Calculated properties

Ga2NAs [R3m]
functional: mBEEF
density of states within about 0.2 eV of the Fermi level: 0.113 states/eV per atom

Heusler Co2FeGa, (001) biaxial strain, ε = +2.4%
functional: optB86b-vdW
density of states within about 0.2 eV of the Fermi level: 0.312 states/eV per atom
mean Fermi velocity: 5.396 10⁵ m/s
spin polarisation near the Fermi level: 41.82 %
largest spin moment on one atom: 2.741 μB
energy relative to the unstrained cell: 8.999 meV/atom
mean in-plane stress, positive in tension: 5.257 GPa

MnNb2V [Fm-3m]
functional: SCAN
density of states within about 0.2 eV of the Fermi level: 1.067 states/eV per atom
mean Fermi velocity: 4.278 10⁵ m/s

B2CCu2La [I4/mmm]
functional: r2SCAN meta-GGA
density of states within about 0.2 eV of the Fermi level: 0.347 states/eV per atom
Drude plasma energy (mean over directions): 4.710 eV
Drude plasma energy (in the basal plane): 4.885 eV
Drude plasma energy (along c): 4.340 eV
resistivity times mean free path, ρλ (mean over directions): 14.34 10⁻¹⁶ Ω m²
resistivity times mean free path, ρλ (in the basal plane): 13.37 10⁻¹⁶ Ω m²

Ge2PdPtZr2 [P-6m2]
functional: HISS+SOC
density of states within about 0.2 eV of the Fermi level: 0.511 states/eV per atom

CGeSn6 [P3m1], (0001) biaxial strain, ε = +1.2%
functional: DFT-LDA
density of states within about 0.2 eV of the Fermi level: 0.309 states/eV per atom

Rh8PdPt [P4/m]
functional: MS-PBEl
density of states within about 0.2 eV of the Fermi level: 1.386 states/eV per atom

CoGaNi2 [P4/mmm], ε = -3% along [001], all other strain components zero
functional: rVV10
density of states within about 0.2 eV of the Fermi level: 1.136 states/eV per atom
mean Fermi velocity: 1.964 10⁵ m/s
spin polarisation near the Fermi level: -73.51 %
largest spin moment on one atom: 1.278 μB
energy relative to the unstrained cell: 8.386 meV/atom
uniaxial stress, positive in tension: -7.714 GPa

AlMo4W3 [Pmmm], in the unit cell of Ta4W3Al
functional: WC
density of states within about 0.2 eV of the Fermi level: 0.843 states/eV per atom

Cu2NbNi [Pmmn]
functional: BLYP
density of states within about 0.2 eV of the Fermi level: 0.619 states/eV per atom

CGeSi2 [P-4m2], 2.5 GPa
functional: GFN1-xTB (tight binding)
density of states within about 0.2 eV of the Fermi level: 0.161 states/eV per atom
mean Fermi velocity: 3.005 10⁵ m/s

Cd3Pt4Zn [I4/mmm]
functional: DFT (PBEsol)
density of states within about 0.2 eV of the Fermi level: 0.253 states/eV per atom
shear modulus (Hill average): 57.26 GPa
Young's modulus (Hill average): 155.0 GPa
elastic constant C11: 227.6 GPa
elastic constant C12: 143.6 GPa
elastic constant C13: 154.9 GPa

B2Pt3 [R-3c]
functional: DFT-LDA
density of states within about 0.2 eV of the Fermi level: 0.143 states/eV per atom

Si6Ta2W [C222]
functional: HSE06 hybrid DFT
density of states within about 0.2 eV of the Fermi level: 0.181 states/eV per atom

Ti2SiGe3 [Cm]
functional: DFT (PBEsol)
density of states within about 0.2 eV of the Fermi level: 0.537 states/eV per atom
Drude plasma energy (mean over directions): 5.777 eV
resistivity times mean free path, ρλ (mean over directions): 9.636 10⁻¹⁶ Ω m²

YZrIr2Al [I-4m2], -2.4% uniaxial strain along [001]
functional: r2SCAN meta-GGA
density of states within about 0.2 eV of the Fermi level: 0.766 states/eV per atom
uniaxial stress, positive in tension: -3.332 GPa